Simulation summary

crystal; symmetry; case; functional; remark; result; experimental value
Hf₂TiC₃; Cmmm, no. 65; (010)-oriented surface, thickness t = 20.3 Å; DFT-PBEsol; -; E_surf 1.93 J/m²; -
B1 YBi; -; (001)-oriented surface, thickness t = 15.8 Å; RPBE; doubtful: it includes the strain energy of another functional's geometry; E_surf 0.37 J/m²; -
SnGeSi₄; Cm, no. 8; (010)-oriented surface, slab thickness 6.0 Å, H-passivated; DFT-PBEsol; -; computed lowest direct band-gap energy E_dir 1.387 eV; -
L10 PdNi; -; -; DFT-PBEsol; -; atomic volume 12.6 A^3/atom; -
InAlN2; P3m1; -; DFT-r2SCAN; -; "computed maximum gap around the Fermi energy 1.030 eV; computed occupied-unoccupied gap 1.030 eV"; Al0.5In0.5N (alloy, wurtzite, P63mc): optical gap 2.56 eV (film, sputtered on sapphire, degenerate n-type 10^20-10^21 cm-3, Burstein-Moss shifted)
YLuO3; P3m1; (11-20) surface, 5.5 Å film; HSE06@PBE; -; CBM depth below vacuum 1.52 eV; -
In2AlSb3; P3m1; (11-20) surface, 6.8 Å film; DFT-PBEsol; -; "mean NN distance 2.744 angstrom; slab thickness between the outermost nuclei 5.206 angstrom; min. internuclear distance 2.647 angstrom"; -
YSc₂InN₄; P4mm, no. 99; neutral nitrogen vacancy (next to 1 In, 1 Sc and 4 Y), cell size N_atoms = 32; DFT-PBE; -; "average displacement of first-nearest-neighbor atoms away from the defect site 0.034 angstrom; maximum atomic displacement in the host lattice 0.141 angstrom"; -
TaMoS₄; P6̄m2, no. 187; neutral tantalum-on-molybdenum antisite defect, cell size N_atoms = 24; optB86b-vdW; doubtful; electronic density of states near the Fermi level (within about 0.4 eV) 0.451 states/eV per atom; -
ordered Ge₁.₅Si₁.₅N₄; C2, no. 5; neutral silicon vacancy (site 1 of 2), 28-atom supercell, referenced to the pure elements; DFT-PBEsol; -; defect formation energy 10.79 eV; -
AgCuAl; C2/m, no. 12; -; DFT-PBEsol; -; "a-axis lattice constant 13.73 angstrom; lattice parameter b 2.897 angstrom; c 4.554 angstrom; mass per unit volume 7.592 g/cc; mean NN distance 2.584 angstrom; conventional unit-cell parameter β 106.6 degrees"; -
ordered Hf₀.₅Zr₀.₅; -; (11-20) film, roughly 10 angstroms thick; AM05; doubtful; electronic density of states near the Fermi level (within about 0.2 eV) 0.887 states/eV per atom; -
CSi3; P3m1; (11-20) surface, 8.4 Å film; MACE-MPA-0 (machine-learned potential); -; E_surf 0.85 J/m²; -
B2 TiRu; Pm3̄m, no. 221; (110)-oriented surface, thickness t = 12.9 Å; DFT-r2SCAN; -; computed band-gap energy 0.00 eV; bulk TiRu (B2, Pm-3m): band gap 0 eV (a metal, no gap)
Sr₂LaRuO₆; R3̄, no. 148; -; MACE-MPA-0 (machine-learned potential); -; heat of formation -2.52 eV atom⁻¹; -
ordered HgS₀.₅Se₀.₂₅Te₀.₂₅; Cm, no. 8; (010)-oriented surface, thickness t = 4.3 Å; DFT-PBEsol; -; "mean NN distance 2.523 angstrom; slab thickness between the outermost nuclei 3.194 angstrom; min. internuclear distance 2.461 angstrom"; -